crystal  symmetry  system  theory  remark  result
gallium nitride  -  (O$_{N}$–H$_{i}$) defect complex, most favourable atomic arrangement for each defect charge  DD-r2SCAN  the pair may not be bound; not checked against measurements  relaxation volume (charge +2, Fermi level at the valence band top) 5.1 Å³; relaxation volume (charge +2, Fermi level at the conduction band bottom) 17.2 Å³; slope of the formation energy with tensile biaxial strain in the (001) plane (charge +2, Fermi level at the valence band top) -148 meV/%; slope of the formation energy with tensile strain under uniaxial stress along [100] (charge +2, Fermi level at the valence band top, minimum over orientations) -83 meV/%; slope of the formation energy with tensile strain under uniaxial stress along [100] (charge +2, Fermi level at the valence band top, maximum over orientations) -30 meV/%
the gas-phase dissociative electron attachment e⁻ + CClBr → CBr + Cl⁻  -  -  CCSD(T)//ωB97X-D3(BJ)  not checked against measurements  thermochemical threshold energy at 0 K -0.19 eV
zinc-blende SiGe  -  C$_{i}$ defect, an ordered alloy, charge 0, C2v symmetry, local vibrational mode: the highest of 3  r2SCAN  -  harmonic wavenumber 980 cm-1; harmonic wavenumber (64-site cell, one k-point) 1004 cm-1; harmonic wavenumber (¹³C in place of ¹²C at the defect's C) 948 cm-1
Li–Nb pair (neutral atoms, isolated)  -  lowest electronic state found, head-on collision, vs. center-of-mass energy  scalar-relativistic PBE0  not checked against measurements  distance of closest approach (at 1 eV) 1.783 Å; distance of closest approach (at 3 eV) 1.572 Å; distance of closest approach (at 10 eV) 1.240 Å; distance of closest approach (at 30 eV) 0.983 Å; distance of closest approach (at 100 eV) 0.713 Å; distance of closest approach (at 300 eV) 0.501 Å
amorphous In-Ga-Zn oxide (In:Ga:Zn = 10:1:1)  -  In atom (bonded to 6 O; to 5 O without the defect; 3.04 Å from the defect) at an O vacancy (charge 0; the missing O was bonded to 3 In; nearest metals In at 1.8 Å, In at 1.8 Å, In at 3.0 Å, In at 3.2 Å and In at 3.5 Å)  r2SCAN  such values missed their lab check, which had only other elements; a learned potential made the glass; the sign means little, as η is near 1  quadrupole coupling C_Q of ¹¹⁵In -312 MHz; field-gradient asymmetry η 1
Si(100)-(2×1) with two H per dimer, one on each dimer atom  -  reaction Si-H* + MoOF4 → Si-(MoOF4·H)*, in-plane cell area 1.18 nm²  rev-vdW-DF2//r2SCAN+rVV10  r2SCAN+rVV10 missed its lab check on barriers  transition-state energy (relative to the separated reactants) 0.64 eV
amorphous InGaZnO$_4$ generated with a cooling rate of 270 K/ps  -  In atom (bonded to 6 O; 3.61 Å from the defect) at interstitial H (charge -1; as H on metal; nearest metals In at 1.8 Å, In at 1.9 Å, In at 2.6 Å, Zn at 3.2 Å and In at 3.6 Å)  HSE06 on r2SCAN geometries  such values missed their lab check, which had only other elements; a learned potential made the glass; usually not the lowest form at this charge  quadrupole coupling C_Q of ¹¹⁵In -99 MHz
bond cleavage in HCOOH* yielding HCOO* and H* on the (0001) facet of Ru after preadsorption of 1.3 C5H4Et per nm²  -  slab cell with a surface area of 1.59 nm²  harmonic transition-state theory on optB88-vdW//rev-vdW-DF2  the same calculation in rev-vdW-DF2 missed its lab check on clean surfaces' barriers; any barrier to entering the layer is left out  log10 of the reaction probability per collision from the gas (300 °C, if the layer doesn't block it) 0.0
alpha-SnO  P4/nmm  Si on O's site  HSE06  an unsure finite-size correction; a charge may not be stable; this method missed its lab check  transition level above valence band (0/-2) 0.30 eV; transition level below conduction band (0/-2) 0.04 eV
rhodium thermal ALD on Rh(211), metal precursor [RhCl(CO)$_2$]2, co-reactant H$_2$O  -  doses: 10 Pa for 2 s then 100 Pa for 10 s, with 5 s purges  a mean-field microkinetic model on RPBE//rev-vdW-DF2 (worse than guessing on published processes)  this model missed its lab check; every site acts as a step edge in the model; the model has no sink for the precursor's carbon, so any that stays limits growth; unlimited, CVD-like growth from an endless supply of gas; growth may be false, as it's under a layer whose volatility is assumed  net Rh growth per cycle (200 °C) 10 atoms/nm²; net Rh growth per cycle (300 °C) 1400 atoms/nm²
cubic diamond (carbon)  -  Al$_{C}$ defect, q = +1, 2 unpaired spins  PBEsol (partly with r2SCAN force constants) + T-matrix  not checked against measurements; leaves out scattering by the defect's spin or reorientation; rough, as its spin state depends on the k-points  resonant phonon-scattering frequency 10 THz
HF adsorbed on the Si-terminated Mo$_5$Si$_3$(110) surface  -  -  detailed balance with unit sticking on optB88-vdW//rev-vdW-DF2  the same calculation in rev-vdW-DF2 missed its lab check on binding energies  log10 of the desorption rate constant in s⁻¹ (200 °C) 11.6; log10 of the desorption rate constant in s⁻¹ (300 °C) 11.9; log10 of the desorption rate constant in s⁻¹ (400 °C) 12.1
monoclinic ZrO$_2$, space group P21/c  -  in-plane lattice fixed to the polar phase's (001) plane at +3% biaxial strain, most stable orientation of this phase  r2SCAN+rVV10  -  mean Born effective charge of Zr 5.29 e; mean Born effective charge of O -2.64 e
the gas-phase dissociative ionization e⁻ + Si2H5Cl → Si2H5 + Cl⁺ + 2 e⁻  -  parent molecule: chlorodisilane  B2GP-PLYP-D3(BJ)//ωB97X-D3(BJ)  not checked against measurements  thermochemical threshold energy at 0 K 17.34 eV
amorphous In-Ga-Zn oxide (In:Ga:Zn = 2:3:1)  -  Zn atom (bonded to 4 O; 3.53 Å from the defect) at an O vacancy (charge 0; the missing O was bonded to 1 In and 3 Ga; nearest metals In at 1.8 Å, Ga at 2.0 Å, Ga at 2.3 Å, Ga at 2.3 Å and Zn at 3.5 Å)  r2SCAN  such values missed their lab check; a learned potential made the glass  quadrupole coupling C_Q of ⁶⁷Zn 23.6 MHz; field-gradient asymmetry η 0.34
orthorhombic PtLa  Cmcm  (101)-oriented single crystal, current in the (101) plane at 90° to [10$\bar{1}$], completely diffuse boundary scattering at the surfaces  r2SCAN + a Boltzmann size-effect model  not checked against measurements; its bulk resistivity comes from a calculation that missed its lab check  thin-film resistivity at 295 K (5 nm thick) 43.2 μΩ cm; thin-film resistivity at 295 K (10 nm thick) 33.7 μΩ cm; thin-film resistivity at 295 K (20 nm thick) 29.0 μΩ cm
4H-SiC  P63mc  interstitial Ti, net spin 3 μB at charge +1 and 2 μB at charge 0  HISS  the spin is unsure; such values missed their lab check  emission width at 0 K (hole capture at charge 0) 0.37 eV
a-SiO$_2$ with an OH site density of 4.1 sites/nm²  -  reaction O-H* + Ru(tmm)(CO)3 → O-Ru(CO)3(tmm·H)* (Ru(tmm)(CO)3 = tricarbonyl(trimethylenemethane)ruthenium) at a full inhibitor layer of tris(dimethylamino)(methyl)silane (bound by SiMe(NMe2)3 + H* → SiC5H15N2* + C2H7N; 1.4 per nm²), 1.45 nm² periodic slab, gas held at 10 Pa  transition-state theory on HSE06-D3(BJ)//r2SCAN+rVV10  not checked against measurements; from a constrained structure, not a true saddle; one patch of a glass that a learned potential made; the slab has a lower form; with estimated vibrations  Arrhenius activation energy of the reaction from the adsorbed state (250 °C) 1.53 eV; log10 of the rate constant of the reaction from the adsorbed state in s⁻¹ (250 °C) -2.9; log10 of the reverse rate constant in s⁻¹ (250 °C) 3.6; log10 of the forward rate per site in s⁻¹, ignoring the reverse reaction (250 °C) -10.6
layered hexagonal Al$_{0.67}$Sc$_{0.33}$N alloyed with Ga (8.33% of the cation sublattice), flat layers imposed  -  epitaxially strained to the (0001) plane of the wurtzite phase at -2% biaxial strain, single Al$_{28}$Sc$_{16}$Ga$_4$N$_{48}$ SQS  PBEsol  not checked against measurements  lattice constant a 3.206 Å; lattice constant c 4.606 Å
the gas-phase insertion ZrF4 + SiH2 → Zr(SiH2F)F3  -  -  ωB97X-D3(BJ)  -  Zr-F distance (broken bond, in the product) 3.59 Å; Zr-F Mayer bond order (broken bond, in the product) 0.03; Zr-Si distance (new bond in the product) 2.74 Å; Zr-Si Mayer bond order (new bond in the product) 0.92; Si-F distance (new bond in the product) 1.62 Å; Si-F Mayer bond order (new bond in the product) 1.04
a free-standing (100) film of 7 cation layers cut from body-centred tetragonal (P42/mnm) AlN  -  indexed on a 5.3 × 5.3 × 3.1 Å cell, bare  r2SCAN+rVV10  not checked against measurements  mean bond length in cation layer 1 (counted from the surface, mean of both faces) 1.831 Å; mean bond length in cation layer 2 (counted from the surface, mean of both faces) 1.874 Å; mean bond length in cation layer 3 (counted from the surface, mean of both faces) 1.880 Å; mean bond length in cation layer 4 (counted from the surface, mean of both faces) 1.881 Å
Mo(110): SiH$_3$OC(CH$_3$)(CHC(CH$_3$)(O))* -> SiH$_2$OC(CH$_3$)(CHC(CH$_3$)(O))* + H*  -  -  rev-vdW-DF2  not checked against measurements; a lower, chelated state may have been missed  reaction energy (each species adsorbed separately) -0.44 eV
baddeleyite-type hafnium oxide  -  Mo$_{Hf}$ defect, charge -2, spin 1, about C1 symmetry, nucleus: O with 3 Hf at 2.11 to 2.19 Å and 1 Mo at 2.36 Å, 2.36 Å from the atom with the most spin  r2SCAN on HSE06 geometries  this charge is never the stable one; in a test radical the isotropic part was over 25% off the all-electron value  isotropic ¹⁷O hyperfine coupling a -8.45 MHz; axial ¹⁷O hyperfine coupling b (A∥ = a + 2b) 1.14 MHz
adlayer of TaCp on N-terminated ε-TaN(10-11)  -  slab cell with a surface area of 1.96 nm²  r2SCAN+rVV10//rev-vdW-DF2  not checked against measurements  mean formation energy per adsorbate (0.5 per nm², against Ta(s), CH4(g) and H2(g)) 4.48 eV; mean formation energy per adsorbate (1.0 per nm², against Ta(s), CH4(g) and H2(g)) 4.45 eV; mean formation energy per adsorbate (1.5 per nm², against Ta(s), CH4(g) and H2(g)) 4.49 eV; mean formation energy per adsorbate (2.0 per nm², against Ta(s), CH4(g) and H2(g)) 4.45 eV; mean formation energy per adsorbate (2.6 per nm², against Ta(s), CH4(g) and H2(g)) 4.51 eV; mean formation energy per adsorbate (3.1 per nm², against Ta(s), CH4(g) and H2(g)) 4.51 eV
In-Ga-Zn oxide (amorphous, 3:1:2 metal atomic ratio)  -  O atom (bonded to 1 In and 3 Zn at 1.97 to 2.14 Å), quenched sample no. 7, free of defects  r2SCAN with semicore states  such values missed their lab check; a learned potential made the glass; the sign means little, as η is near 1  quadrupole coupling C_Q of ¹⁷O 2.11 MHz
non-crystalline AlOF  -  reaction AlI3* → Al vacancy + AlI3(g) at a top Al atom (originally bonded to 4 F and 2 O), 1.39 nm² cell of a rebuilt version of the surface  HSE06-D3(BJ)//r2SCAN+rVV10  not checked against measurements; a state may be metastable; one site of one small amorphous model  desorption energy of the etch product 4.08 eV
the reactant complex of the gas-phase oxidative addition W(CO)5 + SiH2Cl2 → WH(SiHCl2)(CO)5  -  singlet  PBE0-D3(BJ)//ωB97X-D3(BJ)  not checked against measurements  enthalpy at 298 K relative to the separated reactants -69.0 kJ/mol
aqueous cleavage of the Si-O bond of Si(CH2NH2)(OH)2-OSiH3 (a cluster model of a low-k film or a silane's monolayer) by acid hydrolysis with H3O⁺  -  3 additional explicit water molecules, 1 M etchant, associative mechanism  r2SCAN-D4/SMD//B3LYP-D4  this method missed its lab check  Gibbs energy of the reactant complex relative to the separated reactants (25 °C) -61.3 kJ/mol; Gibbs energy of the intermediate relative to the separated reactants (adduct, 25 °C) 2.5 kJ/mol; Gibbs energy of the product complex relative to the separated reactants (25 °C) -49.0 kJ/mol
reaction cyclo[CCCHCHCH]* → CHCHCHCC* on Ni-terminated δ-Ni2Si(100) (axes b < a < c)  -  -  optB88-vdW//rev-vdW-DF2  not checked against measurements  reaction energy (each species adsorbed separately) 0.82 eV
Kr–Tl pair (neutral atoms, isolated)  -  lowest unrestricted SCF solution located  scalar-relativistic r2SCAN  -  expectation value of S² (0.8 Å apart) 0.77; expectation value of S² (0.9 Å apart) 0.76; expectation value of S² (1 Å apart) 0.76; expectation value of S² (1.1 Å apart) 0.76; expectation value of S² (1.2 Å apart) 0.76; expectation value of S² (1.3 Å apart) 0.76
sodium interstitial in amorphous CaMgSi$_2$O$_6$  -  charge state 0, averaged over cells  PBEsol on r2SCAN geometries  not checked against measurements; a learned potential made the glass; charge or spin leaves the guest in some cells  barrier to migrate 10 Å from its lowest site 2.02 eV
O-site vacancy in the amorphous phase of Ga$_2$O$_3$  -  sample #5, 180 atoms  r2SCAN + transition-state theory  a learned potential made the glass; not checked against measurements  log10 of the defect's diffusivity in cm²/s (charge +2, at 100 °C) -26.5; log10 of the defect's diffusivity in cm²/s (charge +2, at 200 °C) -21.0; log10 of the defect's diffusivity in cm²/s (charge +2, at 300 °C) -17.5; log10 of the defect's diffusivity in cm²/s (charge +2, at 400 °C) -15.0